First-principles data

compound & space group & case & functional & remark & result \\
\hline
amorphous Ti36W24N40 & - & melt-quenched & PBEsol & its elements have begun to separate, so it may depend on the cell's size; a learned potential made the glass & mass density ρ 9.40 g/cm³ \\
Rh(CH2CHCHCH2)Cp adsorbed on Rh(211) precovered with 7.9 O per nm² & - & in-plane cell area 1.78 nm² & optB88-vdW//rev-vdW-DF2 & the same calculation in rev-vdW-DF2 missed its lab check on clean surfaces & formation energy (against Rh(CH2CHCHCH2)Cp(g)) -2.04 eV; weakening of adsorption relative to the clean surface (positive if weaker) 1.76 eV \\
missing oxygen atom in amorphous Ga-Zn oxide with an Ga-to-Zn atomic ratio of 5:1 & - & 174-atom model no. 5 & HSE06 & a learned potential made the glass; not checked against measurements; corrected for the glass's own relaxation & long-range diffusion barrier relative to the most stable site, q = +2 1.40 eV \\
InAlP$_2$ in the P-4m2 structure with 3.12% substitution of Al by Si (3.4×10²⁰ cm⁻³) & - & long-range-ordered alloy, regularly spaced neutral dopants, constrained to the pristine r2SCAN cell, no SO coupling & r2SCAN & the same calculation in HSE06 missed its lab check; the sampled k-points may miss some valleys & E$_F$ − E$_{VBM}$ 2.050 eV; electron conductivity effective mass 0.460 mₑ; unscreened Drude plasma energy 1.01 eV \\
bare Cu(111) surface & - & surface Cu atom (bonded to 9 Cu, and to Ge of the adsorbate; level with the adsorbate-free surface's top heavy atom) beside intact adsorbed Ge(OMe)4, coverage = 1.14/nm2 & r2SCAN+rVV10 & at best metastable, as a reacted form is lower & min. Cu-Cu bond distance 2.47 Å; largest bond length d(Cu–Cu) 2.66 Å; interatomic distance of the Cu-Ge bond (substrate to adsorbate) 2.35 Å \\
the reaction Co(EtCp)2(g) + AlCl3(g) + 13/2 H2(g) → CoAl(s) + 7 C2H4(g) + 3 HCl(g) & - & - & optB88-vdW//rev-vdW-DF2 & this method missed its lab check, putting depositions too far uphill & reaction energy (electronic) 3.78 eV; Gibbs reaction energy at 200 °C, all gases at 1 bar each 2.37 eV; Gibbs reaction energy at 300 °C, all gases at 1 bar each 1.96 eV; Gibbs reaction energy at 400 °C, all gases at 1 bar each 1.58 eV \\
tetragonal MoSi$_2$ (moly disilicide) & I4/mmm & H at a vacancy trap on the Mo sublattice, H adjacent to 1 Si, relative to the defect-free crystal and gas-phase H$_2$, pure Mo as reservoir for the removed Mo & r2SCAN & not checked against measurements; vacancy energies converge slowly with the cell's size in this crystal & solution energy without ZPE correction 4.57 eV; ZPE-corrected solution energy 4.61 eV \\
reaction Al(EtCp)(CH3)2* → Al(EtCp)(CH3)* + CH3* on Al/Ir-terminated IrAl(110) & - & - & r2SCAN+rVV10//rev-vdW-DF2 & the same calculation in rev-vdW-DF2 missed its lab check; an adsorbate's ring lies on the surface, and has nearly left its metal & activation energy (E$_a$) relative to the adsorbed reactant state 0.25 eV \\